In5RhCe (#123), (001) slab
functional: DFT (r2SCAN)
γ_surf: 0.86 J m⁻²